DFT-r2SCAN gives V2Co3Pt (Cmmm) a (ρλ)_max (worst transport axis) of 23.8 ×10⁻¹⁶ Ω m².